First-principles data

Task: estimate the B3LYP-D4/C-PCM result for the transition state in the aqueous cleavage of the Ge-H bond of Ge(GeH3)(SiH3)2-H (a cluster model of SiGe) by HF (3 further explicit waters, etchant at 1 mol/L, direct path with no adduct; at this point: Ge-F forms, Ge-H breaks and H transfer).
Answer: distance between the central Ge and the leaving H 1.786 Å, imaginary frequency magnitude 1073 cm-1, forming Ge–F bond distance 2.131 Å and ∠(incoming group···central atom–leaving group) 176 degrees

Q: What does CCSD(T)//ωB97X-D3(BJ) give for the gas-phase dissociative electron attachment e⁻ + ZrCp(NH2)2 → ZrCp(NH2) + NH2⁻ (remark: not checked against measurements)?
A: The thermochemical onset at 0 K is 3.67 eV.

Q: What does DFT-r2SCAN give for C on Al's site in alpha-Al2O3 [R-3c] (net spin 0 μB at charge +1 and 1 μB at charge 0) (remark: such barriers missed their lab check, and real ones can be far lower)?
A: The classical electron capture barrier at charge +1 from the configuration coordinate diagram is 0.61 eV, the Marcus-theory energy barrier to electron capture, initial charge +1 is 0.25 eV, the classical barrier to hole trapping by the defect in charge state 0, from configuration-coordinate curves is 0.56 eV and the non-radiative hole-capture barrier by Marcus theory, starting from charge state 0 is 0.44 eV.

Q: What does DFT (LDA) give for Y-substituted polar orthorhombic HfO2 with Y on 6.25% of cation sites and 1.56% of the O sites vacant to compensate it (lattice-matched to the polar phase's (001) plane under -1% biaxial strain, own minimum-energy orientation, cation disorder from a single Hf30Y2O63 SQS) (remark: not checked against measurements)?
A: The computed band gap (counting any defect levels) is 3.37 eV.

Q: What does DFT-r2SCAN give for CoAl [Pm-3m] (strained along the (100) plane normal, no lateral cell relaxation) (remark: run without spin, though a magnetic state lies lower at the highest stress; past the first instability in r2SCAN)?
A: The smallest cobalt–aluminum separation at maximum stress between atoms that were neighbours at zero strain is 2.98 Å and the largest separation of initially neighbouring cobalt and aluminum atoms at the highest stress reached is 2.98 Å.

Task: estimate the DFT-HSE06 result for the titanium–silicon complex (Ti_Hf–Si_Hf) in polar orthorhombic HfO2 [Pca2_1] (charge +1, spin 1/2, about C1 symmetry, nucleus: Ti with 6 O at 1.84 to 2.24 Å, part of the defect, 5.13 Å from the atom with the most spin) (remark: transition-metal guests' couplings missed their lab check; a lower, rearranged state exists; the electron may be partly the host's own).
Answer: ⁴⁷Ti isotropic hyperfine coupling constant 0.01 MHz and A_dip(⁴⁷Ti) (A∥ = A_iso + 2A_dip) -0.04 MHz

Q: What does rev-vdW-DF2 give for the reaction Ru(CH3)Cp(CO)2* → RuCp(CO)2* + CH3* on Ru(0001) precovered with 1.9 (Cp) per nm² (supercell area of 1.59 nm²)?
A: The d(Ru–C) at the transition state for the bond being cleaved is 2.46 Å, the transition-state imaginary-mode wavenumber with immobile slab atoms, sign dropped is 365 cm-1, the net Bader charge of the adsorbate at the transition state is -1.24 e and the ZPE correction to E_a,fwd is -0.10 eV.

Task: estimate the RPBE//rev-vdW-DF2 result for dissociation of adsorbed Si(CH3)(CHCH2) into adsorbed SiCHCH2 and CH3 on the (101) surface of θ-CuAl2, Al/Cu-terminated (remark: the surface itself rearranges).
Answer: reaction barrier measured from the adsorbed reactant 1.20 eV

Q: What does LC-ωPBE-D3(BJ)/SMD//B3LYP-D4 with no outer waters and a literature proton hydration energy give for the aqueous-phase conversion of [Zn(C2H7O7P2)(H2O)4]⁺ to [Zn(C2H6O7P2)(H2O)4] with release of H⁺ (ligand, in any protonation state: 1-hydroxyethane-1,1-diphosphonate) (remark: the same calculation in ωB97M-V/SMD missed its lab check; the method's mean absolute error on like measurements is 4.1 log units)?
A: The acidity constant pK_a at 25 °C is -1.8.

Q: What does DFT-r2SCAN give for an O atom (bonded to 3 In and 1 Zn; 2.95 Å from the defect) at an O vacancy (charge +2; the missing O was bonded to 4 In; nearest metals In at 2.3 Å, In at 2.4 Å, In at 2.5 Å, In at 2.6 Å and Ga at 3.5 Å) in non-crystalline In–Ga–Zn oxide with [In]:[Ga]:[Zn] = 3:1:2 (remark: such values missed their lab check; a learned potential made the glass)?
A: The ¹⁷O C_Q is 2.77 MHz and the electric field gradient asymmetry parameter is 0.69.

Q: What does rev-vdW-DF2 give for HfH(cyclo[CCHCHCHCH])CpCl adsorbed on Hf/N-terminated HfN(100)?
A: The longest carbon-carbon bond length in the adsorbate is 1.46 Å, the hafnium–chlorine bond length in the adsorbate is 2.63 Å and the hafnium–hydrogen bond length in the adsorbate is 1.97 Å.

Q: What does r2SCAN on r2SCAN+rVV10 geometries give for the reaction Ge-Se + HF → Ge-F + H-Se of one molecule with one Ge-Se bond in vitreous GeSe (single representative bond, d(Ge–Se) = 2.37 Å, ∠Ge–Se–Ge = 107°, attacked Ge bonded to 2 Se + 2 Ge, leaving Se to 2 Ge) (remark: barely checked against measurements; a learned potential made the glass; probably about 0.2 eV too low, to judge by coupled cluster on molecules)?
A: The TS energy (relative to the isolated molecule and bare glass) is 1.22 eV.

Task: estimate the LC-ωPBE-D3(BJ)/SMD//B3LYP-D4 result for In-N bond breaking by HF(aq) in InN modeled as an InF2(H2O)-NHIn(OH)2(H2O) cluster (3 extra explicit H2O, [etchant] = 1 M, incoming ligand coordinates to the metal first) (remark: this method missed its lab check; the metal has fewer neighbors than in many solids, so may react far more easily than its film; the metal may hold too few waters; ωB97M-V's barriers on metals are below measured ones; forms with a further bridge, which can be much lower, were left out).
Answer: activation free energy at 25 °C (largest rise from the reactants or any earlier minimum) 78.1 kJ mol⁻¹ and base-10 logarithm of the per-bond Eyring rate in s⁻¹ at 25 °C and an etchant concentration of 1 mol L⁻¹ -0.9

Task: estimate the PBEsol ΔSCF on r2SCAN geometries result for the lithium–indium complex (Li_Zn–In_Zn) in ZnSe (charge 0, atom: Li with 4 Se at 2.45 to 2.49 Å, part of the defect) (remark: such values missed their lab check, which had only other elements).
Answer: Li 1s core-level binding energy shift relative to substitutional Li on the Zn site in charge state -1 0.35 eV

Task: estimate the DFT-r2SCAN result for one impact of a neutral 25 eV F atom on Si(100)-(2×1), with one Cl on each dimer atom (incident along the normal, aimed at a point 0.1 Å from the highest Si atom, on a line that passes 0.75 Å from Cl 1.9 Å above the top and 0.10 Å from Si at the top, slab at 0 K) (remark: not checked against measurements; one trajectory, not a mean).
Answer: ΔE_lasting = E(relaxed slab with F) + E(whatever left it, at rest) − E(untouched slab) − E(free F) 1.22 eV

Task: estimate the DFT-r2SCAN result for interstitial platinum (Pt_i) in 4H-SiC (4H, q = +2).
Answer: mean Bader charge on 2 C atoms at 3.0 Å from the defect centre -2.70 e, mean Bader charge on 2 C atoms at 3.1 Å from the defect centre -2.73 e, Si Bader charge (one atom, 3.2 Å from the defect center) 2.73 e and C Bader charge (one atom, 3.3 Å from the defect center) -2.71 e

Q: What does r2SCAN+rVV10 give for a free-standing (100) film of 5 cation layers cut from non-polar orthorhombic (Pbcn) Hf0.5Zr0.5O2 (indexed on a 4.9 × 5.7 × 5.2 Å cell, Hf and Zr in alternate planes, bare) (remark: not checked against measurements; it may have no barrier to the lower form; only metastable)?
A: The specific surface energy (mean of both faces) is 2.26 J m⁻², the energy difference E − E_m (m: bulk monoclinic P21/c phase) is 967.5 meV per cation, the ΔE above the lowest-energy configuration found for the same film is 176 meV per cation and the absolute electrostatic potential energy difference between the vacuum regions on either side of the slab is 0.00 eV.

Task: estimate the DFT-r2SCAN result for tin diffusion along the Σ5 (210)[001] symmetric tilt grain boundary in fcc rhodium (remark: this method missed its lab check).
Answer: ΔE for moving the solute from its most stable bulk Rh site to the segregation site (negative = downhill) -0.59 eV

Task: estimate the r2SCAN+rVV10 with HSE06 band edges result for iridium replacing aluminum (Ir_Al) in ordered In0.75Al0.25As [P-43m] (alloy with an ordered atomic arrangement).
Answer: maximum stable charge state 2 e

Q: What does B3LYP-D4/C-PCM give for the second reaction intermediate of aqueous-phase cleavage of SiF3-SiH(SiH3)2, a silicon cluster model, at the Si-Si bond by the F⁻ anion (3 further explicit waters, etchant at 1 mol/L, associative path; at this point: adduct)?
A: The distance between the central Si and the leaving Si is 2.401 Å, the interatomic distance between Si and O in the new bond is 2.000 Å and the ∠(new ligand–central atom–leaving group) is 89 degrees.

Task: estimate the HISS result for Ga on Si's site next to Zr on Si's site in alpha-quartz SiO2 [P3221] (net spin 2 μB at charge +1 and 1 μB at charge 0, in a metastable form at charge +1) (remark: the same atoms are lower as another defect; such values missed their lab check).
Answer: E_em^vert (e⁻ capture, initial q = +1) 6.71 eV and vertical photoionization energy for hole emission from charge state +1 2.27 eV

Task: estimate the r2SCAN-D4//ωB97X-D3(BJ) result for the gas-phase dissociation Co(CO)2(NO)(NMe3) → Co(CO)2(NO) + NMe3 (remark: not checked against measurements).
Answer: bond cleavage energy at 0 K 1.29 eV

Task: estimate the DD-PBE0 on HSE06 geometries result for the gallium–gallium complex (Ga_Ge–Ga_Ge) in argutite (GeO2) (charge 0, spin 1, about Cs symmetry, nucleus: Ge with 6 O at 1.82 to 1.93 Å, 1.93 Å from the atom with the most spin) (remark: the isotropic part lacks core polarization).
Answer: ⁷³Ge Fermi contact hyperfine interaction 4.66 MHz and anisotropic ⁷³Ge hyperfine coupling constant b (A∥ = a + 2b) 0.14 MHz

Task: estimate the RPBE//rev-vdW-DF2 result for *H2O → *OH + *H over Ir(100) (remark: not checked against measurements).
Answer: energy change of the surface reaction, each species adsorbed on its own -0.27 eV

Q: What does PBEsol on r2SCAN geometries give for vacancy-mediated migration of palladium in Ru2Al3 [I4/mmm] (at a Ru lattice site with a paired Ru vacancy, rich limits bounded by the pure elements or by spontaneously forming vacancies, no competing compounds included) (remark: the same calculation in r2SCAN missed its lab check; an upper bound; diffusion in real samples may be far faster)?
A: The E_a for diffusion, equilibrium c_v, Ru-rich is 5.57 eV and the E_a for diffusion, equilibrium c_v, Al-rich is 3.89 eV.

Q: What does HSE06 on r2SCAN geometries give for an O atom (bonded to 2 In and 1 Ga at 1.91 to 2.15 Å) (the higher in coupling of 2 such) in amorphous In-Ga oxide (In:Ga = 1:2) (defect-free, quenched sample 3) (remark: such values missed their lab check; a learned potential made the glass)?
A: The ¹⁷O C_Q is 4.84 MHz.

Q: What does CCSD(T)//ωB97X-D3(BJ) give for the gas-phase dissociative ionization e⁻ + Rh(dmae) → Rh⁺ + dmae + 2 e⁻ (dmae: 2-dimethylaminoethoxo) (remark: not checked against measurements; a ground state's spin is unsure; an atom's spin-orbit lowering may be too small)?
A: The thermochemical onset at 0 K is 10.92 eV.

Task: estimate the PBEsol on r2SCAN geometries result for vacancy-mediated migration of palladium in TiSi2 [Cmcm] (replacing titanium, paired with a titanium vacancy, axes a < c < b, rich limits from the pure elements or spontaneous vacancy formation, competing compounds not considered) (remark: the same calculation in r2SCAN missed its lab check; diffusion in real samples may be far faster).
Answer: E_a for diffusion, equilibrium c_v, Ti-rich 6.68 eV and E_a for diffusion, equilibrium c_v, Si-rich 4.66 eV

Q: What does ωB97M-V/SMD//B3LYP-D4 give for H3O⁺-assisted hydrolysis of Si(OSiH3)F2–OSiH3 (a cluster mimicking SiO2) at the Si–O bond in water (1 additional explicit water molecule(s), 1 M etchant, competing associative route other than the lowest path found) (remark: this method missed its lab check; with so few waters the barrier may be far off)?
A: The activation free energy at 25 °C (largest rise from the reactants or any earlier minimum) is 108.2 kJ mol⁻¹.

Task: estimate the DFT-PBEsol result for rock-salt MgO with 2 Y for Mg and 1 Mg vacancy in 16 formula units (lowest arrangement found, stress-free, space group C2, pseudocubic axes a ≤ b ≤ c, single domain at 0 K and fixed strain) (remark: the same calculation in r2SCAN+rVV10 missed its lab check; r2SCAN+rVV10 misses the rise in permittivity seen in real (Be,Mg)O films).
Answer: ⟨ε_s⟩ 13.7, static dielectric constant along a 12.2, static permittivity in the b direction 14.5 and static relative permittivity along the c axis 14.5

Q: What does optB88-vdW on rev-vdW-DF2 geometries give for an ordered monolayer of the carboxylic acid C9H18O2 (R-COOH → RCOO* + ½ H2, R = octyl) on bare β-Mo2N(001) (surface density 3.69 molecules per nm², 2 in each cell) (remark: not checked against measurements; r2SCAN+rVV10's magnetism here may be an artefact; noisy by about 0.05 eV)?
A: The work function of the unfunctionalized surface is 4.15 eV.

Q: What does r2SCAN+rVV10 give for Mg-substituted Pbca ZrO2 (3.12% of cation sites) carrying both compensating (1.56%) and uncompensated (3.12%) vacancies on the O sublattice (zero external stress, random alloy modelled by one Zr31MgO61 SQS)?
A: The Mg effective coordination number is 5.9, the average bond length of Mg is 2.129 Å, the Zr effective coordination number is 6.5, the average bond length of Zr is 2.142 Å, the O effective coordination number is 3.4 and the average bond length of O is 2.141 Å.